When Zn2SeTe (P2, No. 3) is calculated with PBEsol, the formation energy from the elements is -0.38 eV per atom. When AgTaS3 (Cmcm) is calculated with WC (remark: doubtful: it includes the strain energy of another functional's geometry), the formation energy from the elements is -0.79 eV per atom. When a sheet of Pt2SSe3 (C2/m) (1 layer) is calculated with PBE+D3(BJ), the formation energy from the elements is -0.30 eV per atom. We ran SCAN on CdGeSn4S3Se3 (P2/m, No. 10) (remark: doubtful: it includes the strain energy of another functional's geometry) and found that its formation energy from the elements is -0.36 eV per atom. When InAlPAs (R3m, No. 160) is calculated with LDA (remark: doubtful: it includes the strain energy of another functional's geometry), the formation energy from the elements is -0.36 eV per atom. When rock-salt ThN (Fm-3m) is calculated with r2SCAN, the formation energy from the elements is -1.74 eV per atom. When ThN (Fm-3m) is measured, the formation enthalpy is -391.2 kJ/mol (298 K). When In2Ga2AlPAs4 (Cm) is calculated with PET-OMat-S (machine-learned potential), the formation energy from the elements is -0.32 eV per atom. When CsGaSe3 (P21/c, No. 14) is calculated with vdW-DF-cx (remark: doubtful: it includes the strain energy of another functional's geometry), the formation energy from the elements is -0.88 eV per atom. We ran PBEsol on NaAu3 (Fm-3m) and found that its formation energy from the elements is -0.10 eV per atom. We ran PBE on ZrTiGeSi3 (C2, No. 5) (remark: doubtful: it includes the strain energy of another functional's geometry) and found that its formation energy from the elements is -0.47 eV per atom. When ScInGaAlO6 (R3, No. 146) is calculated with PBEsol, the formation energy from the elements is -2.54 eV per atom. We ran LDA on rock-salt AgCl (Fm-3m, No. 225) (remark: doubtful: it includes the strain energy of another functional's geometry) and found that its formation energy from the elements is -0.49 eV per atom. When AgCl (Fm-3m) is measured, the formation enthalpy is -30.3 kcal/mol (291 K). When Na2Au (I4/mcm, No. 140) is calculated with PET-MAD-S 1.6 (machine-learned potential), the formation energy from the elements is -0.27 eV per atom. We ran PBE+D3(BJ) on HfTiCl8 (P-1) and found that its formation energy from the elements is -1.80 eV per atom. When BaPbSr2Sn4O12 (P4/mmm, No. 123) is calculated with PBEsol, the formation energy from the elements is -2.10 eV per atom. When SnO2 (Pbca) is calculated with MACE-MPA-0 (machine-learned potential), the formation energy from the elements is -1.77 eV per atom. Experimentally, SnO2 (rutile, P42/mnm) has a formation enthalpy of -138.8 kcal/mol. We ran AM05 on PbSi3Ge4 (P-43m) and found that its formation energy from the elements is 0.15 eV per atom. When SnBiSbS4 (R3m, No. 160) is calculated with PET-MAD-S 1.6 (machine-learned potential) (remark: doubtful: it includes the strain energy of another functional's geometry), the formation energy from the elements is -0.36 eV per atom. When HgZnSe2 (P3m1, No. 156) is calculated with LAK (remark: doubtful: it includes the strain energy of another functional's geometry), the formation energy from the elements is -0.43 eV per atom. When LiCrPBr (P3m1, No. 156) is calculated with r2SCAN (remark: doubtful: it includes the strain energy of another functional's geometry), the formation energy from the elements is -0.86 eV per atom. When 4Hc-TaSe2 (P63mc, No. 186) is calculated with PBE+D3(BJ), the formation energy from the elements is -0.81 eV per atom. When Hf2Sn2TeS3Se4 (P1) is calculated with PBE, the formation energy from the elements is -0.63 eV per atom. We ran MACE-MPA-0+D3(BJ) (machine-learned potential) on a sheet of InGaSe2 (Cm) (1 layer) and found that its formation energy from the elements is -0.49 eV per atom. We ran PBEsol on ScGaO3 (C2/m, No. 12) (remark: doubtful: it includes the strain energy of another functional's geometry) and found that its formation energy from the elements is -2.73 eV per atom.